First-principles data

* Ti11Cr2In3 (Pmm2): PBE mean atomic volume 17.4 Å^3/atom
* EuPbSeTe (R3m), -0.75% biaxial strain in the (0001) plane: SevenNet-0 (machine-learned potential) mean atomic volume 32.6 Å^3/atom
* CrTiHfN3 (P3m1), +1.2% [0001] uniaxial strain: PBEsol magnetic moment 0.00 Bohr magnetons per atom
* Sr2TiSnO6 (Fm-3m): PET-OMat-S (machine-learned potential) mean atomic volume 13.1 Å^3/atom
* RhCo (P-6m2), +3% biaxial strain in the (0001) plane, other dimensions held: PBE magnetic moment 1.24 Bohr magnetons per atom
* L12 Cu3Ag (Pm-3m): AM05 longitudinal wave speed cL in a polycrystal 4.834 km/s, speed of sound (shear waves, polycrystal) 2.308 km/s, Debye temperature from elastic constants 331.3 K
* Co3TiSi8 (Cmmm), under 4 GPa: CHGNet 0.3.0 (machine-learned potential) mean atomic volume 13.4 Å^3/atom
* TaRu2IrO8 (Imm2), under 10 GPa: PBEsol+U density of electronic states g(E) within roughly 0.4 eV on either side of the Fermi level 0.473 states/eV per atom
* ordered Al0.75In0.25 (Pm-3m), ε_biax = -0.75% in the (111) plane: MACE-MPA-0 (machine-learned potential) lowest zone-center optical phonon frequency (negative if imaginary) 100.0 1/cm
* rhombohedral indium oxide: SevenNet-0 (machine-learned potential) energy per atom referenced to the Ia-3 structure 28.49 meV per atom
* CuPt-ordered Ga2PAs (R3m), +1.5% uniaxial strain along [0001]: MACE-MPA-0 (machine-learned potential) (remark: without LO-TO splitting) maximum zone-center phonon frequency (no LO-TO splitting) 328 1/cm
* HfTaC2 (P4/mmm), under 15 GPa: PET-OMAD-S (machine-learned potential) (remark: without LO-TO splitting) maximum zone-center phonon frequency (no LO-TO splitting) 685 1/cm